Computed values

Crystal & Symmetry & Functional & Result \\
\hline
EuRh2Si2 & I4/mmm & r2SCAN & density of electronic states at ε$_F$ 0.53 per eV per atom \\
La6FeBi2 & Fm-3m & r2SCAN+rVV10 & real part of the relative permittivity at 633 nm 6.6; ε″(633 nm) 18 \\